compound & case & theory & remark & result \\
\hline
the aqueous cleavage of the Ga-P bond of Ga(OH)2(H2O)-PH2 (a cluster model of GaP) by H3PO4 & 3 further explicit waters, etchant at 1 mol/L, a path on which the metal first binds the new group & ωB97M-V/SMD//B3LYP-D4 & this method missed its lab check; the change with temperature is unreliable; the metal has fewer neighbors than in many solids, so may react far more easily than its film; the metal may hold too few waters; ωB97M-V's barriers on metals are below measured ones & ΔG‡(80 °C, largest rise from reactants or any earlier minimum) 75.8 kJ/mol; log10(k$_{Eyring}$/s⁻¹) per bond at 80 °C with 1 mol/L etchant 1.7; ΔG‡(160 °C, largest rise from reactants or any earlier minimum) 77.1 kJ/mol; log10(k$_{Eyring}$/s⁻¹) per bond at 160 °C with 1 mol/L etchant 3.7 \\
aqueous cleavage of the Si-H bond of SiH-H on an edge of a ten-atom cage cut from silicon and capped with H, as on a (100) face (a cluster model of silicon) by HF & 3 additional explicit water molecules, 1 M etchant, associative mechanism & ωB97M-V/SMD//B3LYP-D4 & this method missed its lab check; the change with temperature is unreliable & ΔG‡(80 °C, largest rise from reactants or any earlier minimum) 89.3 kJ/mol; log10(k$_{Eyring}$/s⁻¹) per bond at 80 °C with 1 mol/L etchant -0.3 \\
the aqueous cleavage of the Si-N bond of Si(OH)3-N(CH3)2 (a cluster model of SiCN) by HF & 3 further explicit waters, etchant at 1 mol/L, associative path & ωB97M-V/SMD//B3LYP-D4 & this method missed its lab check; the change with temperature is unreliable; ωB97M-V's Si-N barriers are far below those from measured etch rates & ΔG‡(80 °C, largest rise from reactants or any earlier minimum) 17.6 kJ/mol; log10(k$_{Eyring}$/s⁻¹) per bond at 80 °C with 1 mol/L etchant 10.3 \\
HCl-induced splitting of GeH$_{2}$(SiH$_{3}$)-SiH$_{3}$ (SiGe model cluster) at its Ge–Si bond under aqueous conditions & with 3 extra waters treated explicitly, 1 mol L⁻¹ preassembled etchant, direct pathway involving no adduct & ωB97M-V/SMD//B3LYP-D4 & this method missed its lab check; the change with temperature is unreliable; ωB97M-V's barriers for Ge and SiGe are far above those from measured etch rates & ΔG‡(80 °C, largest rise from reactants or any earlier minimum) 159.5 kJ/mol; per-bond log10 TST rate (rate in s⁻¹) for 1 M preassociated etchant at T = 80 °C -10.7 \\
the aqueous cleavage of the Si-N bond of SiF3-N(SiH3)2 (a cluster model of silicon nitride) by HO2⁻ (keeping its O-O bond) & 3 further explicit waters, etchant at 1 mol/L, associative path & ωB97M-V/SMD//B3LYP-D4 & this method missed its lab check; the change with temperature is unreliable; ωB97M-V's Si-N barriers are far below those from measured etch rates & ΔG‡ at 80 °C (maximum rise in G from the reactants or any prior on- or off-path minimum) 81.1 kJ/mol; log10(k$_{Eyring}$/s⁻¹) per bond at 80 °C with 1 mol/L etchant 0.9 \\
aqueous-phase peroxyacetic acid oxidation of the Ge-H bond in a Ge(SiH$_{3}$)$_{3}$-H cluster representing SiGe & one-step oxidation, [etchant] = 1 M, 3 extra explicit H2O & ωB97M-V/SMD//B3LYP-D4 & this method missed its lab check; the change with temperature is unreliable; B3LYP-D4 and ωB97M-V disagree, so the saddle may be misplaced; probably too high, as this functional overestimates saddles with a long O-O bond; ωB97M-V's barriers for Ge and SiGe are far above those from measured etch rates & ΔG‡(80 °C, largest rise from reactants or any earlier minimum) 136.5 kJ/mol; log10(k$_{Eyring}$/s⁻¹) per bond at 80 °C with 1 mol/L etchant -7.3 \\
the aqueous cleavage of the Si-Si bond of SiH2(OH)-Si(SiH3)(GeH3)2 (a cluster model of SiGe) by HF2⁻ & 3 further explicit waters, etchant at 1 mol/L, associative path & ωB97M-V/SMD//B3LYP-D4 & this method missed its lab check; the change with temperature is unreliable & ΔG‡(80 °C, largest rise from reactants or any earlier minimum) 58.8 kJ/mol; log10(k$_{Eyring}$/s⁻¹) per bond at 80 °C with 1 mol/L etchant 4.2 \\
aqueous cleavage of the Zn-O bond of Zn(OH)(H2O)2-OZn(OH)(H2O)2 (a cluster model of an oxide of In, Ga, Zn or Sn, such as IGZO or ITO) by F⁻ & 3 additional explicit H₂O, etchant at 1 mol L⁻¹, path starting with binding of the new group at the metal center & ωB97M-V/SMD//B3LYP-D4 & this method missed its lab check; the change with temperature is unreliable; the metal has fewer neighbors than in many solids, so may react far more easily than its film; the metal may hold too few waters; ωB97M-V's barriers on metals are below measured ones; forms with a further bridge, which can be much lower, were left out & ΔG‡(80 °C, largest rise from reactants or any earlier minimum) 39.5 kJ/mol; log10(k$_{Eyring}$/s⁻¹) per bond at 80 °C with 1 mol/L etchant 7.0 \\
the aqueous cleavage of the Si-Si bond of SiH2(OH)-SiH2BH3⁻ (a cluster model of boron-doped silicon) by F⁻ & 3 further explicit waters, etchant at 1 mol/L, associative path & ωB97M-V/SMD//B3LYP-D4 & this method missed its lab check; the change with temperature is unreliable; continuum solvation is poor at so high a charge & ΔG‡(80 °C, largest rise from reactants or any earlier minimum) 138.0 kJ/mol; log10(k$_{Eyring}$/s⁻¹) per bond at 80 °C with 1 mol/L etchant -7.5 \\
the aqueous cleavage of the Si-C bond of SiF-CH2 at a corner of the cage Si4(CH2)6, whose other corners bear H (a cluster model of SiC) by water & 3 further explicit waters, in pure water, associative path & ωB97M-V/SMD//B3LYP-D4 & this method missed its lab check; the change with temperature is unreliable & ΔG‡(80 °C, largest rise from reactants or any earlier minimum) 198.1 kJ/mol; log10(k$_{Eyring}$/s⁻¹) per bond at 80 °C in pure water -16.4; ΔG‡(160 °C, largest rise from reactants or any earlier minimum) 209.8 kJ/mol; log10(k$_{Eyring}$/s⁻¹) per bond at 160 °C in pure water -12.4 \\
Zr–O bond-breaking reaction of Zr(OH)$_{3}$-OZr(OH)$_{3}$ (ZrO$_{2}$ cluster model) in water with NH$_{2}$OH as the O-nucleophile & 3 extra explicit H2O, [etchant] = 1 M, direct route, no adduct & ωB97M-V/SMD//B3LYP-D4 & this method missed its lab check; the change with temperature is unreliable; the metal has fewer neighbors than in many solids, so may react far more easily than its film; the metal may hold too few waters; ωB97M-V's barriers on metals are below measured ones; forms with a further bridge, which can be much lower, were left out & ΔG‡(80 °C, largest rise from reactants or any earlier minimum) 51.2 kJ/mol; log10(k$_{Eyring}$/s⁻¹) per bond at 80 °C with 1 mol/L etchant 5.3 \\
the aqueous cleavage of the Si-N bond of Si(NH2)2F-NHSiH3 (a cluster model of silicon nitride) by acid hydrolysis with H3O⁺ & 2 further explicit waters, etchant at 1 mol/L, associative path & ωB97M-V/SMD//B3LYP-D4 & this method missed its lab check; the change with temperature is unreliable; probably overstates the barrier, as another protonated group would leave first; another path, with a much lower barrier, may be taken instead; ωB97M-V's Si-N barriers are far below those from measured etch rates & ΔG‡(80 °C, largest rise from reactants or any earlier minimum) 47.5 kJ/mol; log10(k$_{Eyring}$/s⁻¹) per bond at 80 °C with 1 mol/L etchant 5.8; ΔG‡(160 °C, largest rise from reactants or any earlier minimum) 51.1 kJ/mol; log10(k$_{Eyring}$/s⁻¹) per bond at 160 °C with 1 mol/L etchant 6.8 \\
aqueous Si-Si bond oxidation by H$_{2}$O$_{2}$ with added HF in the Si(SiH$_{3}$)$_{2}$(OH)-SiH$_{3}$ cluster used to model silicon & 3 extra explicit H2O, preassociated etchant at 1 mol/L, concerted oxidation & ωB97M-V/SMD//B3LYP-D4 & this method missed its lab check; the change with temperature is unreliable & ΔG‡(80 °C, largest rise from reactants or any earlier minimum) 114.4 kJ/mol; per-bond log10 TST rate (rate in s⁻¹) for 1 M preassociated etchant at T = 80 °C -4.1 \\
Si–Si bond oxidation in Si(OH)$_{3}$-SiH$_{3}$ (Si cluster model) by aqueous HO$_{2}$⁻ & explicit solvation by 2 extra waters, 1 molar etchant, oxidation in more than one elementary step & ωB97M-V/SMD//B3LYP-D4 & this method missed its lab check; the change with temperature is unreliable & ΔG‡(80 °C, largest rise from reactants or any earlier minimum) 33.3 kJ/mol; log10(k$_{Eyring}$/s⁻¹) per bond at 80 °C with 1 mol/L etchant 7.9 \\
H$_{3}$PO$_{4}$-induced splitting of the Si–N bond in a water-solvated silicon nitride cluster (SiF$_{3}$-NH$_{2}$) & 3 additional explicit water molecules, 1 M etchant, associative mechanism & ωB97M-V/SMD//B3LYP-D4 & this method missed its lab check; the change with temperature is unreliable; another path, with a much lower barrier, may be taken instead; ωB97M-V's Si-N barriers are far below those from measured etch rates & ΔG‡(80 °C, largest rise from reactants or any earlier minimum) 67.2 kJ/mol; log10(k$_{Eyring}$/s⁻¹) per bond at 80 °C with 1 mol/L etchant 2.9; ΔG‡(160 °C, largest rise from reactants or any earlier minimum) 67.3 kJ/mol; log10(k$_{Eyring}$/s⁻¹) per bond at 160 °C with 1 mol/L etchant 4.8 \\
rupture of the boron–oxygen bond of B(OH)$_{2}$–OSi(OH)$_{3}$, a molecular model of borosilicate glass, through H$_{3}$O⁺-mediated acid hydrolysis in water & no further explicit waters, etchant at 1 mol/L, associative path & ωB97M-V/SMD//B3LYP-D4 & this method missed its lab check; the change with temperature is unreliable; with so few waters the separated reactants lie too high, so the etchant seems too reactive & ΔG‡(80 °C, largest rise from reactants or any earlier minimum) 76.9 kJ/mol; log10(k$_{Eyring}$/s⁻¹) per bond at 80 °C with 1 mol/L etchant 1.5; ΔG‡(160 °C, largest rise from reactants or any earlier minimum) 84.9 kJ/mol; log10(k$_{Eyring}$/s⁻¹) per bond at 160 °C with 1 mol/L etchant 2.7 \\
aqueous-phase H$_{2}$O$_{2}$ oxidation of the Si(OH)$_{2}$F-SiH$_{3}$ cluster model of Si at its Si-Si bond & explicit solvation by 3 extra waters, 1 molar etchant, oxidation in more than one elementary step & ωB97M-V/SMD//B3LYP-D4 & this method missed its lab check; the change with temperature is unreliable & ΔG‡(80 °C, largest rise from reactants or any earlier minimum) 93.4 kJ/mol; log10(k$_{Eyring}$/s⁻¹) per bond at 80 °C with 1 mol/L etchant -1.0 \\
Si-O bond breaking by H$_{3}$PO$_{4}$(aq) in a cluster model of HSQ (SiH$_{2}$(OSiH$_{3}$)-OSiH$_{3}$) & 3 additional explicit water molecules, 1 M etchant, associative mechanism & ωB97M-V/SMD//B3LYP-D4 & this method missed its lab check; the change with temperature is unreliable & ΔG‡(80 °C, largest rise from reactants or any earlier minimum) 81.0 kJ/mol; log10(k$_{Eyring}$/s⁻¹) per bond at 80 °C with 1 mol/L etchant 0.9; ΔG‡(160 °C, largest rise from reactants or any earlier minimum) 98.1 kJ/mol; log10(k$_{Eyring}$/s⁻¹) per bond at 160 °C with 1 mol/L etchant 1.1 \\
aqueous cleavage of the Si-B bond of Si(OH)3-BH3⁻ (a cluster model of boron-doped silicon) by OH⁻ & 3 additional explicit water molecules, 1 M etchant, dissociative pathway & ωB97M-V/SMD//B3LYP-D4 & this method missed its lab check; the change with temperature is unreliable; continuum solvation is poor at so high a charge & ΔG‡(80 °C, largest rise from reactants or any earlier minimum) 149.9 kJ/mol; log10(k$_{Eyring}$/s⁻¹) per bond at 80 °C with 1 mol/L etchant -9.3 \\
the aqueous cleavage of the Si-O bond of Si(OH)3-OSi(OH)3 (a cluster model of SiO2) by HF2⁻ with NH4⁺ & 3 further explicit waters, etchant at 1 mol/L, its parts already together, associative path & ωB97M-V/SMD//B3LYP-D4 & this method missed its lab check; the change with temperature is unreliable & ΔG‡(80 °C, largest rise from reactants or any earlier minimum) 47.9 kJ/mol; per-bond log10 TST rate (rate in s⁻¹) for 1 M preassociated etchant at T = 80 °C 5.8 \\
the aqueous cleavage of the Ge-N bond of Ge(OH)3-NHGe(OH)3 (a cluster model of the oxidised surface of a nitride of Ge) by F⁻ & 3 further explicit waters, etchant at 1 mol/L, associative path & ωB97M-V/SMD//B3LYP-D4 & this method missed its lab check; the change with temperature is unreliable & ΔG‡(80 °C, largest rise from reactants or any earlier minimum) 64.7 kJ/mol; log10(k$_{Eyring}$/s⁻¹) per bond at 80 °C with 1 mol/L etchant 3.3 \\
H$_{3}$PO$_{4}$-induced splitting of the Si–N bond in a water-solvated silicon nitride cluster (Si(OH)$_{3}$-NHSiH$_{3}$) & 3 additional explicit water molecules, 1 M etchant, associative mechanism & ωB97M-V/SMD//B3LYP-D4 & this method missed its lab check; the change with temperature is unreliable; ωB97M-V's Si-N barriers are far below those from measured etch rates & ΔG‡(80 °C, largest rise from reactants or any earlier minimum) 55.2 kJ/mol; log10(k$_{Eyring}$/s⁻¹) per bond at 80 °C with 1 mol/L etchant 4.7; ΔG‡(160 °C, largest rise from reactants or any earlier minimum) 73.6 kJ/mol; log10(k$_{Eyring}$/s⁻¹) per bond at 160 °C with 1 mol/L etchant 4.1 \\
oxidative reaction of H$_{2}$O$_{2}$ with the Si–H bond of SiH(GeH$_{3}$)$_{2}$–H (a molecular model of SiGe) in aqueous medium & explicit solvation by 3 extra waters, 1 molar etchant, oxidation in more than one elementary step & ωB97M-V/SMD//B3LYP-D4 & this method missed its lab check; the change with temperature is unreliable & ΔG‡(80 °C, largest rise from reactants or any earlier minimum) 155.2 kJ/mol; log10(k$_{Eyring}$/s⁻¹) per bond at 80 °C with 1 mol/L etchant -10.1 \\
Si-C bond breaking in the Si(OH)$_{3}$-CH$_{2}$SiH$_{3}$ model cluster for SiC or SiCO (etchant: H$_{3}$PO$_{4}$, solvent: water) & 3 additional explicit water molecules, 1 M etchant, dissociative pathway & ωB97M-V/SMD//B3LYP-D4 & this method missed its lab check; the change with temperature is unreliable & ΔG‡(80 °C, largest rise from reactants or any earlier minimum) 158.9 kJ/mol; log10(k$_{Eyring}$/s⁻¹) per bond at 80 °C with 1 mol/L etchant -10.6; ΔG‡(160 °C, largest rise from reactants or any earlier minimum) 175.4 kJ/mol; log10(k$_{Eyring}$/s⁻¹) per bond at 160 °C with 1 mol/L etchant -8.2 \\
aqueous cleavage of the B-O bond of B(OH)2-OPO(OH)2 (a cluster model of borophosphosilicate glass) by F⁻ & 3 additional explicit water molecules, 1 M etchant, associative mechanism & ωB97M-V/SMD//B3LYP-D4 & this method missed its lab check; the change with temperature is unreliable & ΔG‡(80 °C, largest rise from reactants or any earlier minimum) 32.4 kJ/mol; log10(k$_{Eyring}$/s⁻¹) per bond at 80 °C with 1 mol/L etchant 8.1 \\
Si–Si bond oxidation in Si(SiH$_{3}$)$_{2}$(OH)-SiH$_{3}$ (Si cluster model) by aqueous HO$_{2}$⁻ & explicit solvation by 6 extra waters, 1 molar etchant, oxidation in more than one elementary step & ωB97M-V/SMD//B3LYP-D4 & this method missed its lab check; the change with temperature is unreliable & ΔG‡(80 °C, largest rise from reactants or any earlier minimum) 34.1 kJ/mol; log10(k$_{Eyring}$/s⁻¹) per bond at 80 °C with 1 mol/L etchant 7.8 \\
Si-Ge bond oxidation in an aqueous medium with H$_{2}$O$_{2}$ as the oxidizing agent (SiGe represented by a SiH$_{2}$(OH)-GeH$_{3}$ cluster) & explicit solvation by 3 extra waters, 1 molar etchant, oxidation in more than one elementary step & ωB97M-V/SMD//B3LYP-D4 & this method missed its lab check; the change with temperature is unreliable; ωB97M-V's barriers for Ge and SiGe are far above those from measured etch rates & ΔG‡(80 °C, largest rise from reactants or any earlier minimum) 99.4 kJ/mol; log10(k$_{Eyring}$/s⁻¹) per bond at 80 °C with 1 mol/L etchant -1.8 \\
the aqueous cleavage of the Si-H bond of Si(SiH3)3-H (a cluster model of silicon) by HF with HCl & 3 further explicit waters, etchant at 1 mol/L, its parts already together, direct path with no adduct & ωB97M-V/SMD//B3LYP-D4 & this method missed its lab check; the change with temperature is unreliable & ΔG‡(80 °C, largest rise from reactants or any earlier minimum) 105.9 kJ/mol; per-bond log10 TST rate (rate in s⁻¹) for 1 M preassociated etchant at T = 80 °C -2.8 \\
the aqueous cleavage of the Si-C bond of Si(OH)2F-CH2SiH3 (a cluster model of SiC or SiCO) by acid hydrolysis with H3O⁺ & 3 further explicit waters, etchant at 1 mol/L, direct path with no adduct & ωB97M-V/SMD//B3LYP-D4 & this method missed its lab check; the change with temperature is unreliable; probably too high, as the hydronium must stay beside the bond & ΔG‡(80 °C, largest rise from reactants or any earlier minimum) 183.4 kJ/mol; log10(k$_{Eyring}$/s⁻¹) per bond at 80 °C with 1 mol/L etchant -14.3; ΔG‡(160 °C, largest rise from reactants or any earlier minimum) 199.4 kJ/mol; log10(k$_{Eyring}$/s⁻¹) per bond at 160 °C with 1 mol/L etchant -11.1 \\
F⁻ attack on a GeCl$_{2}$(OH)-OGeH$_{3}$ cluster representing GeO$_{2}$ with Ge–O bond rupture in aqueous medium & 3 additional explicit water molecules, 1 M etchant, associative mechanism & ωB97M-V/SMD//B3LYP-D4 & this method missed its lab check; the change with temperature is unreliable & ΔG‡(80 °C, largest rise from reactants or any earlier minimum) 44.9 kJ/mol; log10(k$_{Eyring}$/s⁻¹) per bond at 80 °C with 1 mol/L etchant 6.2 \\
aqueous cleavage of the Si-O bond of Si(CH3)3-OSiH3 (a cluster model of a low-k organosilicate) by HO2⁻ (keeping its O-O bond) & 3 additional explicit water molecules, 1 M etchant, associative mechanism & ωB97M-V/SMD//B3LYP-D4 & this method missed its lab check; the change with temperature is unreliable & ΔG‡(80 °C, largest rise from reactants or any earlier minimum) 69.3 kJ/mol; log10(k$_{Eyring}$/s⁻¹) per bond at 80 °C with 1 mol/L etchant 2.6 \\
the aqueous cleavage of the P-O bond of PO(OH)2-OPO(OH)2 (a cluster model of phosphosilicate glass) by water & 3 further explicit waters, in pure water, direct path with no adduct & ωB97M-V/SMD//B3LYP-D4 & this method missed its lab check; the change with temperature is unreliable & ΔG‡(80 °C, largest rise from reactants or any earlier minimum) 103.9 kJ/mol; log10(k$_{Eyring}$/s⁻¹) per bond at 80 °C in pure water -2.5; ΔG‡(160 °C, largest rise from reactants or any earlier minimum) 104.7 kJ/mol; log10(k$_{Eyring}$/s⁻¹) per bond at 160 °C in pure water 0.3 \\